DFT results

ZrTaSeTe₃ (P3m1), neutral tellurium on the tantalum site (Te_Ta), supercell of 24 atoms; rVV10; density of states within about 0.4 eV of the Fermi level: 0.480 states/eV per atom
Ca₂MgIn₆ (P3̄m1), (112̄0) surface plane, film thickness 9.6 Å; r2SCAN+SOC; work function: 3.96 eV